First-principles data

crystal  symmetry  functional  result
CaLa<sub>2</sub>ZrO<sub>6</sub>  R3, no. 146  SevenNet-l3i5 (machine-learned potential)  polycrystalline shear modulus in the Voigt-Reuss-Hill approximation 49.95 GPa; E<sub>Hill</sub> 128.8 GPa; single-crystal elastic constant C11 211.1 GPa; single-crystal elastic constant C12 104.0 GPa; single-crystal elastic constant C13 58.86 GPa; single-crystal elastic constant C33 115.0 GPa
CaZn<sub>2</sub>GaSi  I-4m2, no. 119  HSE06  V/N 18.7 A^3/atom